DFT results

compound & system & theory & remark & NQCC C_Q for ¹⁷O [MHz] & quadrupolar asymmetry parameter ηQ \\
\hline
a-InGaZnO4 (cooling rate 3 K/ps) & O atom (bonded to 1 In and 3 Ga; 2.48 Å from the defect) at interstitial H (charge -1; as a hydroxyl; nearest metals Zn at 2.5 Å, Ga at 2.7 Å, Ga at 2.8 Å, Zn at 2.8 Å and In at 2.9 Å) & r²SCAN & such values missed their lab check; a learned potential made the glass; metals trap two of the electrons, and in HSE06 such forms are almost never as stable as charge +1 & -3.01 & 0.64 \\